{"compound": "CaPtSi", "space_group": "P21/c", "system": "r2SCAN structure, axes b < a < c", "method": "DFT (r2SCAN)", "resistivity scaling figure of merit ρλ (constant-λ approximation, from orientation-averaged σ) [×10⁻¹⁶ Ω m²]": 36.7}
{"compound": "monoclinic ZrO2(-111) hydroxylated to 4.5 bridged OH groups/nm²", "system": "C atom (bonded to 3 H and Si; one of 3 alike) of intact adsorbed SiMe3Cl, adsorbate coverage of 0.75 per nm²", "method": "PBEsol ΔSCF on r²SCAN+rVV10 geometries", "remark": "its lab check passed, but had no case like this; at best metastable, as a reacted form is lower", "binding energy Eb of the carbon 1s level with respect to the vacuum level of the surface without adsorbates (calibrated to one measured line) [eV]": 289.84}
{"compound": "H-Si(111) surface with each top Si atom singly terminated", "system": "etch step (*Si)GeF3 + HCl(g) → *SiH + GeClF3(g) (HCl breaking the last Ge-Si back bond), simulation box with 1.15 nm² in-plane area", "method": "rev-vdW-DF2//r²SCAN+rVV10", "remark": "r2SCAN+rVV10 missed its lab check on barriers; a lower path may exist", "energy barrier from the adsorbed reactants to the transition state [eV]": 1.92, "ΔE‡ measured from the separated reactants [eV]": 1.66, "energy barrier for the back reaction from the adsorbed product complex [eV]": 1.57}
{"compound": "the gas-phase dissociation TaHF → TaF + H", "method": "ωB97M-V//ωB97X-D3(BJ)", "remark": "not checked against measurements; a ground state's spin is unsure", "bond dissociation energy (BDE) at 0 K [eV]": 2.68}
{"compound": "gaseous Se(iPr)⁺", "system": "triplet, cation of: isopropylselenium", "method": "ωB97X-D3(BJ)", "ZPE correction [eV]": 2.543}
{"compound": "decomposition of adsorbed Ta(NH2)F4 to adsorbed Ta(NH)F4 and adsorbed H on the nitrogen-terminated (10-11) face of ε-TaN", "method": "r²SCAN+rVV10//rev-vdW-DF2", "remark": "the same calculation in rev-vdW-DF2 missed its lab check", "activation barrier relative to the adsorbed reactant [eV]": 1.42}
{"compound": "*C6H6 + *O → *cyclo[CCHCHCHCHCH] + *OH on the (111) facet of Rh", "method": "optB88-vdW//rev-vdW-DF2", "remark": "the same calculation in rev-vdW-DF2 missed its lab check", "activation energy Ea (reference: reactants adsorbed separately) [eV]": 1.80}
{"compound": "HF-induced Si-Si cleavage of the SiGe model cluster Si(GeH3)2(OH)-SiH3 in water", "system": "extra explicit waters: 3, etchant: 1 M, mechanism: associative", "method": "LC-ωPBE-D3(BJ)/SMD//B3LYP-D4", "remark": "this method missed its lab check", "Gibbs free energy barrier at 25 °C (largest rise from the reactants or any preceding minimum) [kJ/mol]": 111.8, "log₁₀(k_TST/s⁻¹) per bond (25 °C, [etchant] = 1 M)": -6.8}
{"compound": "Ge-doped t-ZrO2 (P42/nmc, 6.25% Ge on cation sites)", "system": "0% biaxial strain relative to the polar phase's (001) plane, lowest-energy orientation for this phase, one Zr30Ge2O64 SQS cell", "method": "DFT (r2SCAN)", "remark": "the same calculation in r2SCAN+rVV10 missed its lab check; the tetragonal cell has distorted in this method", "ΔE relative to the polar Pca2_1 film [meV per formula unit]": -9.5}
{"compound": "the gas-phase dissociation CHF2CH2⁺ (rearranged) → CHF2CH + H⁺", "system": "parent molecule: 2,2-difluoroethyl radical", "method": "ωB97M-V//ωB97X-D3(BJ)", "remark": "not checked against measurements", "dissociation energy D_0 [eV]": 10.74}
{"compound": "parallel-stacked heterobilayer of SnS2 on HfS2 switched from AbC AbC to AbC BcA by interlayer sliding", "system": "stacking written from the bottom layer up, anion sites capitalized, lattice mismatch fully accommodated by strain", "method": "DFT (LDA)", "remark": "not checked against measurements; the LDA lacks long-range dispersion", "interlayer binding energy (in AbC AbC stacking) [meV/Å²]": 11.53}
{"compound": "glassy Ga2O3", "system": "Ga atom (bonded to 4 O; to 5 O without the defect; 2.17 Å from the defect) at an O vacancy holding one H (charge +1; as H on metal; the missing O was bonded to 3 Ga; nearest metals Ga at 1.9 Å, Ga at 2.2 Å, Ga at 2.3 Å, Ga at 3.3 Å and Ga at 3.7 Å)", "method": "DFT (r2SCAN)", "remark": "such values missed their lab check; a learned potential made the glass", "quadrupole interaction constant C_Q of the ⁷¹Ga nucleus [MHz]": 23.3, "asymmetry ηQ of the quadrupole coupling tensor": 0.43}
{"compound": "C_Sc defect 2.6 Å beneath the Al/Sc-terminated (111) surface of Al3Sc", "system": "C moves off-site on relaxation", "method": "rev-vdW-DF2", "remark": "this method missed its lab check on pure metals", "substitutional incorporation energy (C supplied by gaseous CH4 minus 2 H2, displaced Sc going to crystalline Sc) [eV]": 4.12, "segregation energy ΔE_seg referenced to a like site 4.9 Å beneath the surface (negative values favour this site) [eV]": -0.39}
{"compound": "amorphous In-Ga-Zn-O (In:Ga:Zn = 3:1:2)", "system": "O atom (bonded to 2 In and 2 Zn; 2.61 Å from the defect) at interstitial H (charge -1; as H on metal; nearest metals Zn at 1.7 Å, In at 2.0 Å, Ga at 2.9 Å, Zn at 2.9 Å and Zn at 3.2 Å)", "method": "LAK on r²SCAN geometries", "remark": "such values missed their lab check; a learned potential made the glass; usually not the lowest form at this charge", "C_Q (e²qQ/h) of ¹⁷O [MHz]": -1.03}
{"compound": "gallium phosphide GaP", "system": "C-for-Ga substitution (CGa), charge state -1, off-center C, free-carrier scattering neglected, defect concentration 1×10²⁰ cm⁻³", "method": "HSE06 (partly with r²SCAN force constants) + T-matrix and Boltzmann transport", "remark": "the same calculation in r2SCAN missed its lab check on dopants that give free carriers; the defect's scattering is probably a little low; from a small supercell, whose images affect the defect strongly", "κ_lat at 300 K with the defect modeled as a pure force-constant perturbation [W/(m·K)]": 44.0}
{"compound": "wurtzite GaN alloyed with Gd at 8.33% of the cation sites", "system": "(0001) film, +1% biaxial strain, one Ga44Gd4N48 SQS, lowest-barrier unconstrained switching path found, 48 f.u.", "method": "DFT-PBEsol", "remark": "not checked against measurements", "ferroelectric switching energy barrier [meV per formula unit]": 89.6}
{"compound": "intermetallic YNiAl4", "space_group": "Cmcm, No. 63", "system": "DFT-r2SCAN optimised structure, a0 < c0 < b0", "method": "DFT (r2SCAN)", "average Fermi velocity [×10⁵ m/s]": 6.50}
{"compound": "4H-CSi", "space_group": "P63mc, No. 186", "system": "Hf-for-Si substitution (HfSi), lowest-energy configuration for each charge state", "method": "hybrid DFT (HSE06)", "remark": "not checked against measurements", "defect relaxation volume for q = 0 [Å³]": 10.1, "formation energy sensitivity to equibiaxial tensile strain in the (001) plane for the defect with charge 0, ∂E_form/∂ε [meV/%]": -312, "slope of defect formation energy vs. axial tensile strain, uniaxial stress in the [100] direction, q = 0 [meV/%]": -123}
{"compound": "amorphous In-Ga-Zn oxide (In:Ga:Zn = 3:2:1)", "system": "O atom (bonded to 1 In and 2 Ga at 1.85 to 2.12 Å), defect-free, quenched sample 2", "method": "LAK on r²SCAN geometries", "remark": "such values missed their lab check; a learned potential made the glass", "C_Q (e²qQ/h) of ¹⁷O [MHz]": 4.42}
{"compound": "reaction AlCpCl2* → AlCl2* + (Cp)* on Al/Ir-terminated IrAl(110)", "method": "rev-vdW-DF2", "remark": "this method missed its lab check", "activation barrier relative to the adsorbed reactant [eV]": 0.90, "energy of the activated complex relative to the reactant in the gas phase [eV]": -2.24}
{"compound": "a single Mo adatom on one layer of pseudomorphic Zn on Cu(111)", "method": "DFT-PBEsol", "remark": "the same calculation in r2SCAN+rVV10 missed its lab check on metal adatoms; functionals disagree on its spin; the added element's arrangement is assumed", "atomic adsorption energy with respect to the isolated atom (negative means binding) [eV]": -3.000}
{"compound": "Cu2O(100) with a bridging OH density of 5.6 nm⁻², as a model of the native oxide on Cu", "system": "inhibitor layer of acetic acid (bound by AcOH + OH* → C2H3O2* + H2O), 1.43 nm² of surface per supercell", "method": "optB88-vdW//r²SCAN+rVV10", "remark": "r2SCAN+rVV10 missed its lab check on layers' densities and losses", "differential adsorption reaction energy per molecule, 0 → 0.7 molecules/nm² (negative = exothermic) [eV]": -0.24, "differential adsorption reaction energy per molecule, 0.7 → 1.4 molecules/nm² (negative = exothermic) [eV]": -0.04, "differential adsorption reaction energy per molecule, 1.4 → 2.1 molecules/nm² (negative = exothermic) [eV]": -0.51, "differential adsorption reaction energy per molecule, 2.1 → 2.8 molecules/nm² (negative = exothermic) [eV]": -0.14, "differential adsorption reaction energy per molecule, 2.8 → 3.5 molecules/nm² (negative = exothermic) [eV]": -0.36, "differential adsorption reaction energy per molecule, 3.5 → 4.2 molecules/nm² (negative = exothermic) [eV]": -0.35}
{"compound": "ordered Ge0.25Si0.75", "space_group": "P-4m2, No. 115", "system": "F in an interstitial position (F_{i}), alloy with an ordered atomic arrangement", "method": "hybrid DFT (HSE06)", "nearest-neighbour F–Si distance, charge state +1 [Å]": 1.76}
{"compound": "formation of dissolved [Hg(SO4)(H2O)5] from [Hg(H2O)6]²⁺ and SO4²⁻ in water with release of H2O", "system": "ligand, in any protonation state: sulfate", "method": "ωB97M-V/SMD//B3LYP-D4 with 12 explicit outer waters", "remark": "this method missed its lab check; the method's mean absolute error on like measurements is 1.8 log units", "log K for binding at 25 °C": 2.3, "standard-state reaction Gibbs free energy (25 °C) [kJ/mol]": -12.9}
{"compound": "gas-phase dissociative ionization e⁻ + Zn(dmae) → Zn⁺ + dmae + 2 e⁻", "system": "dmae: 2-dimethylaminoethoxo", "method": "B2GP-PLYP-D3(BJ)//ωB97X-D3(BJ)", "remark": "not checked against measurements", "thermodynamic threshold energy at 0 K [eV]": 11.10}
{"compound": "amorphous In-Ga-Zn-O (In:Ga:Zn = 3:1:1)", "system": "In atom (bonded to 6 O at 2.06 to 2.57 Å), non-defective cell, melt-quench realization 4", "method": "DFT (r2SCAN)", "remark": "such values missed their lab check, which had only other elements; a learned potential made the glass", "¹¹⁵In quadrupolar coupling constant C_Q [MHz]": 283, "asymmetry ηQ of the quadrupole coupling tensor": 0.60}
{"compound": "[Fe(NH2OH)2(H2O)4]²⁺ in aqueous solution", "system": "octahedral, quintet, ligand bound by 2 O on N, protonated at amine N ×2; ligand, in any protonation state: hydroxylamine", "method": "B3LYP-D4/C-PCM with no outer waters", "bond distance d(O–H) for the H with the most positive atomic charge [Å]": 0.971, "vibrational zero-point energy [kJ/mol]": 484.5, "coordination number of iron": 6}
{"compound": "polar Pca2₁ ZrO2 with cation-site fractions of 3.12% Sr and 6.25% Ta", "system": "zero stress, one Zr29Ta2SrO64 special quasirandom structure (SQS)", "method": "r²SCAN+rVV10", "mean Bader net atomic charge on tantalum [e]": 3.04, "mean Bader net atomic charge on zirconium [e]": 2.69, "mean Bader net atomic charge on strontium [e]": 1.59, "mean Bader net atomic charge on oxygen [e]": -1.34}
{"compound": "amorphous In-Ga-Zn-O (In:Ga:Zn = 1:1:2)", "system": "O atom (bonded to 1 In, 1 Ga and 2 Zn; 3.90 Å from the defect) at interstitial H (charge +1; as a hydroxyl; nearest metals Zn at 2.4 Å, Zn at 2.6 Å, Zn at 2.9 Å, In at 2.9 Å and In at 3.4 Å)", "method": "HSE06 on r²SCAN geometries", "remark": "such values missed their lab check; a learned potential made the glass", "C_Q (e²qQ/h) of ¹⁷O [MHz]": 2.88}
{"compound": "amorphous In-Ga-Zn-O (In:Ga:Zn = 1:1:4)", "system": "O atom (neighbours Zn at 1.93 Å (which has 4 O), Zn at 1.95 Å (4 O), Zn at 1.95 Å (4 O), Zn at 2.31 Å (5 O); 2.36 Å from the defect) with the most spin in its sphere at interstitial H (charge 0; as H on metal; nearest metals Zn at 1.8 Å, Zn at 2.0 Å, In at 2.4 Å, Zn at 2.6 Å and In at 3.0 Å)", "method": "HSE06 on r²SCAN geometries", "remark": "a learned potential made the glass; the structure isn't a minimum in HSE06; this form is never the stable one in HSE06", "local s spin magnetization inside the PAW sphere [electrons]": 0.005, "on-site p spin magnetisation within the PAW radius [electrons]": 0.230}
{"compound": "intermetallic CaHgSn", "space_group": "P63mc, No. 186", "system": "structure optimized with r2SCAN", "method": "LAK", "average Fermi velocity [×10⁵ m/s]": 5.01}
{"compound": "interstitially incorporated W in amorphous W4N", "system": "relaxed from the largest voids, site-averaged", "method": "PBEsol on r²SCAN geometries", "remark": "not checked against measurements; a learned potential made the glass", "E_sol (ref. bulk W) [eV]": 1.61}